Computed values

Calculations on the reaction Cl* + H* → HCl(g) (recombinative desorption) at neighbouring atoms of two dimers in one row (Si-Cl and Ge-H) on otherwise adsorbate-free Si0.5Ge0.5(001) 2×1 surface, epitaxially strained to Si (−2.0%) (cell cross-section 2.36 nm² parallel to the surface) with r2SCAN+rVV10 (remark: one random arrangement of the alloy; the saddle may be that of another motion) yield a R(Cl-H) in the transition-state geometry, new bond of 1.32 Å, a transition-state interatomic distance of the Ge–H bond broken in the reaction of 2.32 Å, a transition-state interatomic distance of the Si–Cl bond broken in the reaction of 4.07 Å and a lower bound on the imaginary vibrational wavenumber of the transition state of 19 cm⁻¹. With r2SCAN+rVV10, we obtain for the reaction Cl* + H* → HCl(g) (recombinative desorption) with one atom from each of two neighbouring top atoms that aren't dimerised (GeH-Cl and GeH-H) on otherwise H-covered 2×1 Ge(001) under an in-plane strain of −1.5% (cell cross-section 2.48 nm² parallel to the surface) a R(Cl-H) in the transition-state geometry, new bond of 1.46 Å, a transition-state interatomic distance of the Ge–H bond broken in the reaction of 1.94 Å, a transition-state interatomic distance of the Ge–Cl bond broken in the reaction of 2.84 Å and a lower bound on the imaginary vibrational wavenumber of the transition state of 431 cm⁻¹. With r2SCAN+rVV10, we obtain for the reaction Cl* + H* → HCl(g) (recombinative desorption) with one atom from each of two neighbouring top atoms that aren't dimerised (SiH-Cl and GeH-H) on otherwise H-passivated Si(001)-2×1 surface (cell cross-section 2.36 nm² parallel to the surface) a R(Cl-H) in the transition-state geometry, new bond of 1.94 Å, a transition-state interatomic distance of the Ge–H bond broken in the reaction of 1.80 Å, a transition-state interatomic distance of the Si–Cl bond broken in the reaction of 3.12 Å and a lower bound on the imaginary vibrational wavenumber of the transition state of 610 cm⁻¹.